DFT results

| compound | space group | system | functional | remark | result |
|---|---|---|---|---|---|
| amorphous oxide of In and Ga in the atomic ratio 3:1 | - | O atom (bonded to 2 In and 1 Ga; 3.83 Å from the defect) at an O vacancy holding one H (charge +1; as H on metal; the missing O was bonded to 3 In and 1 Ga; nearest metals Ga at 1.8 Å, In at 2.3 Å, In at 2.4 Å, In at 2.8 Å and In at 3.7 Å) | HSE06 on r²SCAN geometries | such values missed their lab check; a learned potential made the glass | nuclear quadrupole coupling constant C_Q of ¹⁷O 5.52 MHz |
| clean TiN(100) slab | - | Hf atom (in C9H24HfN3; bonded to 3 N, and to N of the surface) of the adsorbed product of the step Hf(NEtMe)4 → Hf(NEtMe)3* + NEtMe*, surface concentration Γ = 0.86 nm⁻² | RPBE ΔSCF on r²SCAN+rVV10 geometries | its lab check passed, but had no case like this; its calibration, in a metal, may not carry over; the product may have lower forms; less sure for a transition metal in a compound | Hf 4f7/2 BE (vs. E$_F$, one-point calibration to experiment) 15.61 eV |
| C_Co in CoSi$_2$(111) (Si-terminated, site depth 0.7 Å) | - | - | rev-vdW-DF2 | - | Δz of C from the topmost clean-surface atoms (positive outward) -0.84 Å; Δr(C) relative to the lattice site 0.47 Å; C–Si NN distance 1.98 Å; Bader charge of the carbon atom -2.13 e; maximum host-atom displacement Δr$_{max}$ 0.31 Å |
| amorphous mixed oxide of indium, gallium and zinc in the atomic proportions 1:3:2 | - | O atom (neighbours Ga at 1.86 Å (which has 3 O), Ga at 1.88 Å (4 O), Zn at 1.96 Å (4 O); 2.74 Å from the defect) at an O vacancy holding one H (charge 0; as H on metal; the missing O was bonded to 1 Ga and 3 Zn; nearest metals Zn at 1.4 Å, Ga at 1.8 Å, Ga at 3.2 Å, Zn at 3.4 Å and Ga at 3.6 Å) | r2SCAN | not checked against measurements; a learned potential made the glass; this form is never the stable one in HSE06 | ¹⁷O isotropic hfcc -55.2 MHz; oxygen-17 principal hyperfine parameter A of smallest magnitude -44.4 MHz; ¹⁷O hyperfine coupling A$_{yy}$ (intermediate-magnitude principal value) -44.8 MHz; oxygen-17 principal hyperfine parameter A of largest magnitude -76.5 MHz |
| amorphous Si3N4 with 4.3 F and 4.3 NH per nm² | - | etch step (*N)2SiF2 + H2O(g) → (*N)SiF2(OH) + *NH (H2O breaking the Si-N back bond; once the site has reacted with 1 HF), initial Si site coordination: 2 F at 1.58/1.58 Å + 2 N at 1.73/1.74 Å, A$_{cell}$ = 1.16 nm² | ωB97M-V//r²SCAN+rVV10 | not checked against measurements; one patch of a glass that a learned potential made; one site of one small amorphous model; the surface is metastable, as it has a lower form | initial-state adsorption energy E$_{ads}$ (negative values indicate binding) -0.52 eV; product energy relative to the isolated reactants, at the most favourable site found -1.21 eV |
| Ge-doped t-ZrO$_2$ (P42/nmc, 6.25% Ge on cation sites) | - | -1% biaxial strain relative to the polar phase's (001) plane, lowest-energy orientation for this phase, one Zr$_{30}$Ge$_2$O$_{64}$ SQS cell | LDA | not checked against measurements | shortest pseudocubic lattice parameter 4.948 Å; intermediate pseudocubic lattice parameter 5.040 Å; long-axis lattice parameter of the pseudocubic cell 5.176 Å |
| amorphous Si4O5N2 | - | one He atom, at one cell's lowest site, centred 2.78 Å from the nearest atom of the undisturbed glass, closest contact He to O 2.80 Å | PBE0-D3(BJ) on r²SCAN+rVV10 geometries | not checked against measurements; a learned potential made the glass | ΔE$_{sol}$ (free gas → dissolved state, negative if exothermic) -0.04 eV |
| t-ZrO$_2$:Sr (P42/nmc) with 3.12% Sr on the cation sublattice and 1.56% charge-compensating V_O on the O sublattice | - | 0% biaxial strain relative to the polar phase's (001) plane, lowest-energy orientation for this phase, one Zr$_{31}$SrO$_{63}$ SQS cell | r2SCAN | not checked against measurements; the tetragonal cell has distorted in this method | shortest pseudocubic lattice parameter 5.078 Å; intermediate pseudocubic lattice parameter 5.131 Å; long-axis lattice parameter of the pseudocubic cell 5.297 Å |
| substitutional nitrogen impurity (N_O) in amorphous In-Ga-Zn-O of composition In:Ga:Zn = 4:2:3 | - | - | HSE06 | a learned potential made the glass; not checked against measurements, and a related check on crystals missed; a single hole may be bound too weakly | standard deviation among sites of the thermodynamic charge transition level (+1/0) 0.22 eV; standard deviation among sites of the thermodynamic charge transition level (0/-1) 0.38 eV; standard deviation across defect sites of the +1/0 thermodynamic transition level measured from the valence band edge 0.22 eV; standard deviation across defect sites of the 0/-1 thermodynamic transition level measured from the valence band edge 0.38 eV |
| the gas-phase dissociative ionization e⁻ + GeHF2Cl → GeHF2⁺ + Cl + 2 e⁻ | - | - | B2GP-PLYP-D3(BJ)//ωB97X-D3(BJ) | not checked against measurements | thermodynamic threshold energy at 0 K 13.04 eV |
| gas-phase dissociative electron attachment e⁻ + GeF4(NMe3) → GeF4⁻ + NMe3 | - | - | r²SCAN-D4//ωB97X-D3(BJ) | not checked against measurements | thermodynamic threshold energy at 0 K -0.53 eV |
| hydroxylated m-ZrO$_2$($\bar{1}$11) slab with 4.5 bridge-bonded OH per nm² of surface | - | O atom (in C6H17N2OZr; bonded to H and Zr, and to Zr of the surface) of the adsorbed product of the step O-Zr(NEtMe)3* + H2O → O-Zr(NEtMe)2(OH)* + HNEtMe (earlier: Zr(NEtMe)4 binds at O-H and loses NEtMe as HNEtMe), surface concentration Γ = 0.75 nm⁻² | HSE06 ΔSCF on r²SCAN+rVV10 geometries | its lab check passed, but had no case like this; the product may have lower forms | O 1s core ionization energy (relative to the vacuum level of the surface with no adsorbate, calibrated using one experimental peak) 536.54 eV; E$_B$(O 1s) − E$_B$(substrate O 1s) 1.91 eV |
| bcc Mo(110) / C11b Re2Al(103) junction | - | stacking listed from the bottom, 6:2 coincidence supercell, up to 2.8% strain, close-packed rows aligned | PBEsol + Landauer transport | the same calculation in r2SCAN missed its lab check on sharp joins of pure metals; an idealized interface | AR 1.72 fΩ m²; average probability that an electron coming from the lower Mo is reflected 72.7 %; ⟨R⟩ from the top Re$_2$Al side 44.1 %; area-normalised Landauer conductance, G/A 0.3398 ×10¹⁵ S/m² |
| wurtzite ZnO | P63mc | In on Zn's site, charge +1, no free-carrier scattering, 1e20 defects/cm³ | HSE06 (partly with r²SCAN force constants) + T-matrix and Boltzmann transport | the same calculation in r2SCAN missed its lab check on dopants that give free carriers | average phonon-defect scattering rate at 1.5 THz due to the mass difference only 0.66 ns⁻¹; average phonon-defect scattering rate at 2 THz due to the mass difference only 3.2 ns⁻¹; average phonon-defect scattering rate at 3 THz due to the mass difference only 27 ns⁻¹; average phonon-defect scattering rate at 4 THz due to the mass difference only 18 ns⁻¹ |
| amorphous mixed oxide of indium, gallium and zinc in the atomic proportions 2:2:1 | - | O atom (bonded to 3 Ga and 1 Zn; 3.76 Å from the defect) at interstitial H (charge -1; as H on metal; nearest metals In at 1.9 Å, In at 2.0 Å, Ga at 2.8 Å, Ga at 3.0 Å and In at 3.3 Å) | LAK on r²SCAN geometries | such values missed their lab check; a learned potential made the glass; usually not the lowest form at this charge; the sign means little, as η is near 1 | nuclear quadrupole coupling constant C_Q of ¹⁷O 1.80 MHz |
| alpha-Al2O3 | R-3c | Br migration by the interstitial mechanism, path: the lowest for long-range travel, charge -1 | HSE06 | not checked against measurements | E$_{mig}$ 1.51 eV; pressure derivative of the migration barrier, dE_m/dP -2.5 Å³; slope of migration energy vs. tensile biaxial strain in the (001) plane 28 meV/%; lowest (signed) strain coefficient of the migration energy among orientations, under uniaxial tension along [100] -12 meV/%; largest (most positive) strain coefficient of the migration energy among orientations, under uniaxial tension along [100] 41 meV/% |
| wurtzite aluminum nitride | No. 186 | (H$_{\mathrm{i}}$ + N$_{\mathrm{i}}$) complex, q = +1, S = 1/2, approximately C1 symmetry | PBEsol on HSE06 geometries | - | combined contribution of all aluminum atoms to the net spin magnetisation 0.07 electrons; combined contribution of all hydrogen atoms to the net spin magnetisation 0.01 electrons; combined contribution of all nitrogen atoms to the net spin magnetisation 0.92 electrons |
| initially bare Al(110), after adsorbing 4.4 S per nm² | - | reaction 1/2 S2(g) → S(surface), 0.90 nm² cell | RPBE//r²SCAN+rVV10 | r2SCAN+rVV10 missed its lab check; a rebuilt layer, which a real surface needn't reach | mean energy change of the reaction on going from zero to this coverage -2.19 eV; mean energy of reaction for raising the coverage from 2.2 per nm² to this value -2.35 eV |
| wurtzite-structure Al$_{0.67}$Sc$_{0.33}$N with 16.7% of its cation sites occupied by Ga | - | (0001) film, biaxial strain ε = +1%, one Al$_{24}$Sc$_{16}$Ga$_8$N$_{48}$ quasirandom cell, lowest-lying unconstrained +P to −P path found, 48 f.u. | r²SCAN+rVV10 | - | saddle-point volume per cation site 23.67 Å³; axial ratio c/a at the transition state 1.518; calculated bandgap energy (at the transition state) 3.2 eV |
| gas-phase dissociative electron attachment e⁻ + Ru(EtCp)Me → RuMe⁻ + EtCp | - | - | ωB97M-V//ωB97X-D3(BJ) | not checked against measurements; spin-contaminated | thermodynamic threshold energy at 0 K 3.20 eV |
| substitutional N on the O site in amorphous Ga-Zn-O (Ga:Zn = 2:1) | - | on a threefold-coordinated O site with Ga (1.81, 1.88 Å) and Zn (1.99 Å) neighbors in the pristine host | HSE06 | a learned potential made the glass; not checked against measurements, and a related check on crystals missed; one site in one model | charge-state transition level (+1/-1) referenced to the VBM 1.98 eV |
| gas-phase reaction ZnHI → Zn + HI | - | - | transition-state theory on r²SCAN-D4//PBE0-D3(BJ) | not checked against measurements | base-10 logarithm of the high-pressure limiting rate constant (in s⁻¹) at 200 °C -12.6; base-10 logarithm of the high-pressure limiting rate constant (in s⁻¹) at 300 °C -7.9; base-10 logarithm of the high-pressure limiting rate constant (in s⁻¹) at 400 °C -4.6 |
| low-cristobalite SiO$_2$(101) carrying 4.9 Si-H moieties per nm² | - | reaction Si-H* + aniline → Si-NHPh* + H2, surface cell area 1.63 nm², p = 10 Pa | transition-state theory on r²SCAN+rVV10 | this method missed its lab check on sticking probabilities | log₁₀ of the net reaction rate per surface site (s⁻¹) at 150 °C, side reactions ignored -16.8; log₁₀ of the net reaction rate per surface site (s⁻¹) at 250 °C, side reactions ignored -13.7; log₁₀ of the net reaction rate per surface site (s⁻¹) at 350 °C, side reactions ignored -11.6; log₁₀ of the net reaction rate per surface site (s⁻¹) at 450 °C, side reactions ignored -10.0 |
| amorphous oxide of Ga and Zn in the atomic ratio 1:5 | - | O atom (bonded to 4 Zn at 1.98 to 2.08 Å), defect-free, melt-quenched sample 2 | LAK on r²SCAN geometries | such values missed their lab check; a learned potential made the glass | nuclear quadrupole coupling constant C_Q of ¹⁷O -2.77 MHz |